Calculated properties

Calculations on Nb6NiPt [Pm-3] with MS1 yield a mean atomic volume of 16.6 A^3/atom.
Calculations on Na3HF2 [Immm] (+0.8% uniaxial strain along [001]) with DFT-r2SCAN yield a lowest zone-center optical phonon frequency (negative if imaginary) of 156.7 cm^-1, a one-third of the trace of the high-frequency dielectric tensor of 2.090 and a direction-averaged n(0) of 1.446.
With DFT (LDA), we obtain for Y4CuIr3 [Im-3m] a mean atomic volume of 19.0 A^3/atom.
Calculations on Hf6Mo3TlIn2 [Cmmm] with MS-PBEl yield a mean atomic volume of 19.9 A^3/atom.
With MACE-MPA-0 (machine-learned potential), we obtain for ZrHfCN [I-4m2] a formation energy from the elements of -1.44 eV/atom.
Calculations on BaHfAs2O8 [P-3] with rMS-RPBEl yield a mean atomic volume of 16.6 A^3/atom.
With DFT (LDA), we obtain for SrCdAsI [R-3m] (+2% biaxial strain in the (0001) plane) (remark: without LO-TO splitting) a highest-frequency Γ mode without LO–TO splitting of 182 cm^-1.
Calculations on Na3GaI4 [I4/mmm] with PET-OMat-S (machine-learned potential) yield an elastic constant C44 of 6.22 GPa, a VRH Poisson's ratio of 0.275, an aggregate compressional wave velocity V_P of 2.668 km s⁻¹, a S-wave velocity of the polycrystalline material of 1.487 km s⁻¹ and a Debye temperature derived from elastic moduli of 150.0 K.
Calculations on LuTiN2 [R-3m] (on the lattice of YTiN2) with AM05 yield a mean density of states in a window of roughly ±0.2 eV centred on E_F of 0.353 states/eV per atom and a mean Fermi speed of 5.460 10⁵ m/s.
With BEEF-vdW, we obtain for ordered TaGe0.25Si1.75 [Pmm2] a formation energy from the elements of -0.34 eV/atom.
Calculations on Cu2Bi2O2SSe [P4mm] (+2.4% axial strain in the [001] direction) with MACE-MPA-0+D3(BJ) (machine-learned potential) yield a lowest zone-center optical phonon frequency (negative if imaginary) of 52.02 cm^-1.
With SCAN, we obtain for TiCr5 [C2/m] a computed energy gap of 0.00 eV.
With DFT-r2SCAN, we obtain for MgSnSe2 [P-3m1] a ρ_calc of 5.131 g/cm³, a nearest-neighbor distance averaged over all atoms of 2.841 Å, a unit-cell edge length a of 4.027 Å, a length of lattice vector c of 6.934 Å and a ⟨d_NN⟩ (Sn site, 6-fold coordination) of 3.034 Å.
Calculations on Pb2SnSe3 [Immm] with MACE-MPA-0 (machine-learned potential) yield a mean atomic volume of 29.4 A^3/atom.
Calculations on Cu3Au-type PtNi3 (ε_biax = +2% in the (110) plane) with DFT (LDA) yield a net spin moment of 0.50 Bohr magnetons per atom. Experiment gives unstrained PtNi3 (Cu3Au type, Pm-3m) a saturation moment per atom of 0.415 μB (0 K, ordered state).
With DFT-PBEsol, we obtain for Ta2O5 [Cmmm] (remark: without LO-TO splitting) a highest-frequency Γ mode without LO–TO splitting of 849 cm^-1.
Calculations on GaAl3SeTe5 [Pm] with r²SCAN+rVV10 yield a computed min. direct gap of 0.814 eV.
Calculations on ScIn3O6 [Pmn21] with GW (G0W0 from r²SCAN) yield a computed energy gap of 2.74 eV.
Calculations on ZrSnSSe3 [Cm] with evGW0@r²SCAN yield a computed min. direct gap of 1.933 eV.
With SCAN+rVV10, we obtain for Ga2BN2As [Imm2] a mean atomic volume of 12.1 A^3/atom.
With DFT-HSE06, we obtain for AlInGaBSb4 [Pm] a formation energy from the elements of 0.02 eV/atom.
With DFT-r2SCAN, we obtain for Ni2CuSi [I4/mmm] a ρ_calc of 8.091 g/cm³, a nearest-neighbor distance averaged over all atoms of 2.437 Å, a unit-cell edge length a of 3.634 Å and a ⟨d_NN⟩ (Si site, 12-fold coordination) of 2.481 Å.
With DFT-r2SCAN, we obtain for SrCuTeF [P4/nmm] (+2.4% [100] uniaxial strain, lateral dimensions fixed) a nearest-neighbor distance averaged over all atoms of 2.584 Å, a minimum first-shell distance around Cu of 2.661 Å and a maximum first-shell bond length around copper of 3.035 Å.
Calculations on RhGa2In [I-4m2] with SCAN yield a mean atomic volume of 16.2 A^3/atom.